{"formula": "PdGa₂", "sg": "I4/mcm", "xc": "PET-MAD-S 1.6 (machine-learned potential)", "volume [Å³ per atom]": 16.1}